LDA gives antimony substituting for selenium (Sb<sub>Se</sub>) (site 4 of 6) in a sheet of WZrPdSe<sub>6</sub> (sublattice concentration 1/18) (remark: doubtful: it includes the strain energy of another functional's geometry) a substitution energy of 0.75 eV. r2SCAN+rVV10 gives zinc on the aluminum site in a sheet of aluminum chloride (AlCl3) (1 in 8) a substitution energy of 4.13 eV.